crystal & symmetry & functional & bulk modulus [GPa] \\
\hline
TiWCu & P4/nmm, tetragonal & PBEsol & 198 \\
Zr3VC4 & Cmmm, orthorhombic & PET-OMAD-S (machine-learned potential) & 234 \\
zinc zirconate & R-3, rhombohedral & PBEsol & 166 \\
SrZrPb2O7 & C2 & SevenNet-l3i5 (machine-learned potential) & 92 \\